Q: What does PET-OMAD-S (machine-learned potential) give for GaS2V (space group R-3m) (remark: without LO-TO splitting)?
A: The ω_max(Γ) is 456 1/cm.

Task: estimate the PET-OMAD-S (machine-learned potential) result for Nb2W3 (space group R-3m) (remark: without LO-TO splitting).
Answer: ω_max(Γ) 238 1/cm

Task: estimate the GGA-PBEsol result for AuCaGeZn2 (space group I4mm) (remark: without LO-TO splitting).
Answer: ω_max(Γ) 218 1/cm

Task: estimate the PET-OMAD-S (machine-learned potential) result for Al3In4N4Sb3 (space group R3m) (remark: without LO-TO splitting).
Answer: ω_max(Γ) 727 1/cm

Q: What does PET-MAD-S 1.6 (machine-learned potential) give for BaPb2Se4Sr (space group P2/m) (remark: without LO-TO splitting)?
A: The ω_max(Γ) is 151 1/cm.

Task: estimate the MACE-MPA-0 (machine-learned potential) result for Fe2Ga4Sc (space group I4/mmm) (remark: without LO-TO splitting).
Answer: ω_max(Γ) 270 1/cm

Q: What does EAM (force field) give for FeNi6 (space group R-3m) (remark: without LO-TO splitting)?
A: The ω_max(Γ) is 311 1/cm.

Task: estimate the MACE-MPA-0 (machine-learned potential) result for Ni2RuSi4 (space group R-3m) (remark: without LO-TO splitting).
Answer: ω_max(Γ) 361 1/cm

Task: estimate the r²SCAN+D3(BJ) result for Cl4H2Si2 (space group P21/c) (remark: without LO-TO splitting).
Answer: ω_max(Γ) 2280 1/cm

Q: What does MACE-MPA-0 (machine-learned potential) give for Ni8AuCoSn2 (space group P3m1) (remark: without LO-TO splitting)?
A: The ω_max(Γ) is 216 1/cm.

Q: What does rVV10 give for C8H6CrS4 (space group P-1) (remark: without LO-TO splitting)?
A: The ω_max(Γ) is 3164 1/cm.

Task: estimate the GGA-PBEsol result for Al2CoCuRu2Ti2 (space group P-4m2) (remark: without LO-TO splitting).
Answer: ω_max(Γ) 369 1/cm